{"compound": "orthorhombic MgPd3O6", "space_group": "Cmmm", "system": "Au_Pd (6-fold site), 1 out of 12", "method": "HSE06", "remark": "doubtful: it includes the strain energy of another functional's geometry", "ΔE_sub [eV]": 2.53}
{"compound": "tetragonal Ga2Sn2Bi(100) slab", "space_group": "I4/mmm", "system": "7.7 Å slab", "method": "PBEsol", "remark": "doubtful", "electronic density of states near the Fermi level (within about 0.2 eV) [states/eV per atom]": 0.456}
{"compound": "Cr3Si-type Nb3Si", "method": "HISS", "electronic density of states near the Fermi level (within about 0.4 eV) [states/eV per atom]": 0.846}
{"compound": "orthorhombic Pd2PtSn2(100) slab", "space_group": "Cmc2_1", "system": "4.3 Å slab", "method": "r²SCAN", "electronic density of states near the Fermi level (within about 0.2 eV) [states/eV per atom]": 0.596}
{"compound": "tetragonal Nb2FeB2", "space_group": "P4/mbm", "system": "neutral Va_Fe, 30-atom supercell", "method": "PBEsol", "electronic density of states near the Fermi level (within about 0.4 eV) [states/eV per atom]": 0.528, "spin polarisation in the vicinity of the Fermi level [%]": 36.82, "M_tot per cell [μB]": 7.627, "largest atomic spin magnetic moment [μB]": 1.630}
{"compound": "NiGaSn", "space_group": "F-43m", "system": "In substituting for Ga, 1 in 8", "method": "r2SCAN+rVV10", "electronic density of states near the Fermi level (within about 0.4 eV) [states/eV per atom]": 0.327}
{"compound": "tetragonal La2Ni3AuAs4", "space_group": "P-4m2", "system": "neutral Va_Au, 40-atom supercell", "method": "r²SCAN", "electronic density of states near the Fermi level (within about 0.4 eV) [states/eV per atom]": 0.438}
{"compound": "monoclinic PbCuF4(010) slab", "space_group": "C2/m", "system": "8.6 Å slab", "method": "HSE06", "calculated electronic band gap [eV]": 3.58}
{"compound": "WSTe", "system": "neutral S_W (6-fold site) in a sheet, 36-atom supercell", "method": "r2SCAN-L", "EA [eV]": 4.17}
{"compound": "Ti3Te2", "space_group": "I4/mmm", "system": "neutral Ti vacancy (10-fold site), 45-atom cell", "method": "HSE06+D3(BJ)", "electronic density of states near the Fermi level (within about 0.4 eV) [states/eV per atom]": 0.499}
{"compound": "tetragonal Pd5Au4Bi(110) slab", "space_group": "P4/mmm", "system": "9.5 Å slab", "method": "r²SCAN", "average nearest-neighbor distance [angstrom]": 2.754, "film thickness (nucleus to nucleus) [angstrom]": 8.013, "shortest nearest-neighbor distance [angstrom]": 2.729}
{"compound": "cubic Y4PtGa12", "space_group": "Im-3m", "method": "HSE06", "electronic density of states near the Fermi level (within about 0.4 eV) [states/eV per atom]": 0.195}